Computed values

[r²SCAN+rVV10 with HSE06 band edges] HfS₂ (hafnium disulfide) (space group R3̄m), Gd_Hf center, in the growth that favours it most: formation energy with Fermi level in mid gap = 1.20 eV
[r²SCAN] WMoPt₃ (space group C2/m): field gradient Vzz (Mo) = 1.58 ×10²¹ V/m², quadrupole coupling size (Mo) = 0.840 MHz, highest NQR line (Mo) = 0.249 MHz
[DD-RSH-CAM] La2Ti2O7 (space group P21), interstitial H: transition level below conduction band (0/-1) = 0.68 eV
[r²SCAN] AuGa₈ (space group I4/mmm): field gradient Vzz (Au) = -0.96 ×10²¹ V/m², field gradient's asymmetry (Au) = 0.00, quadrupole coupling size (Au) = 12.7 MHz, highest NQR line (Au) = 6.33 MHz
[DD-RSH-CAM] PbTeO₃ (lead tellurite) (space group P4₁), Sb_Te center: transition level above valence band (+3/+1) = 1.04 eV, transition level below conduction band (+3/+1) = 3.55 eV, transition level above valence band (+1/-1) = 2.16 eV, transition level below conduction band (+1/-1) = 2.43 eV
[r²SCAN with spin–orbit coupling] FeNi3Cu4 (space group C2/m): magnetic anisotropy constant = 0.33 MJ/m³, magnetic anisotropy energy = 0.045 meV per magnetic atom
[r²SCAN] Ru₃IrGa₄ (space group Pmmm), 193Ir Mössbauer effect: quadrupole splitting (Ir) = 1.31 mm/s, field gradient Vzz (Ir) = 8.45 ×10²¹ V/m², field gradient's asymmetry (Ir) = 0.21
[r²SCAN] Pd₅Au₂Sn (space group I4/mmm), 197Au Mössbauer effect: quadrupole splitting (Au) = 0.28 mm/s, field gradient Vzz (Au) = 2.65 ×10²¹ V/m², field gradient's asymmetry (Au) = 0.00
[r²SCAN] TiV₂Ir (space group P4₂/mmc): field gradient Vzz (Ir) = -7.47 ×10²¹ V/m², field gradient's asymmetry (Ir) = 0.03, quadrupole coupling size (Ir) = 147 MHz, highest NQR line (Ir) = 73.8 MHz
[r²SCAN with HSE06 band edges] ScVO4 (space group Cmcm), Si on V's site, in the growth that favours it most (remark: further charges may be stable): formation energy with Fermi level in mid gap = 1.40 eV
[r²SCAN+U+rVV10] Tl2CrCl3F (space group Cmmm): electrons per atom (filled shells, Tl 6s) = 1.9, band centre from the valence band top (filled shells, Tl 6s) = -4.90 eV, electrons per atom (filled shells, Tl 6p) = 0.6, band centre from the valence band top (filled shells, Tl 6p) = -4.52 eV, electrons per atom (filled shells, Cr 3d) = 4.4, band centre from the valence band top (filled shells, Cr 3d) = -1.80 eV
[r²SCAN with spin–orbit coupling] Ruddlesden-Popper Ca₄Ti₃O₁₀, electron carriers: Seebeck coefficient at 600 K (doping 1e+18 per cm³) = -648 μV/K, Seebeck coefficient at 600 K (doping 1e+19 per cm³) = -450 μV/K, Seebeck coefficient at 600 K (doping 1e+20 per cm³) = -255 μV/K, Seebeck coefficient at 600 K (doping 1e+21 per cm³) = -87 μV/K
[r²SCAN with spin–orbit coupling] RbYMnTe₃ (space group Cmcm): orbital moments (spins along [−0.04 1 0], Mn) = 0.039 μB, orbital moments (spins along [1 0 0], Mn) = 0.039 μB
[r²SCAN with HSE06 band edges] T-yttrium tantalate, W_Ta center: transition level above valence band (+1/0) = 4.24 eV, transition level below conduction band (+1/0) = 1.82 eV, transition level above valence band (0/-1) = 4.90 eV, transition level below conduction band (0/-1) = 1.16 eV
[r²SCAN] Sr₈PtAu₂ (space group C2/m): field gradient Vzz (Pt) = -7.24 ×10²¹ V/m², field gradient's asymmetry (Pt) = 0.60, field gradient Vzz (Au) = -11.6 ×10²¹ V/m², field gradient's asymmetry (Au) = 0.29, quadrupole coupling size (Au) = 154 MHz, highest NQR line (Au) = 77.9 MHz
[r²SCAN with spin–orbit coupling] Mg2PtSi (space group P63/mmc), electrons (remark: The undoped crystal's own electrons and holes change the coefficient by 10 μV/K or more up to 10²¹ per cm³ at 300 K, up to 10²¹ at 600 K and up to 10²¹ at 900 K, and the second set's often at heavier doping and lower temperature too. Those values, of which some even have their sign reversed, hang on the overlap, and on giving electrons and holes the same relaxation time): Seebeck coefficient at 900 K (doping 1e+20 per cm³) = 2 μV/K, Seebeck coefficient at 900 K (doping 1e+21 per cm³) = 0 μV/K